Calculated properties

At the GGA-PBE level, a delta-TiH₂(111) slab (12.8 Å slab) shows a slab thickness between the outermost nuclei of 11.98 angstrom and a minimum nearest-neighbour distance of 1.893 angstrom.